DFT results

YGaAl4N6 (space group Cm)
functional: rSCAN
remark: doubtful: it includes the strain energy of another functional's geometry
formation energy: -1.36 eV/atom

TaTi3S8 (space group P-3m1)
functional: LDA
formation energy: -1.40 eV/atom

Mg4SnGeSi2N8 (space group P1), +2.25% uniaxial strain along [100], other dimensions held
functional: PBE
mean distance to the nearest neighbour: 1.888 Å
shortest distance from Sn to its first shell of neighbours: 2.043 Å
longest distance from Sn to its first shell of neighbours: 2.093 Å

ordered Sb2S1.5Se0.5Te, sheet, uniaxially strained in-plane by +2.4%, normal to a shortest lattice vector, remaining dimensions unchanged
functional: PBE+D3(BJ)
remark: doubtful
ionization energy: 5.13 eV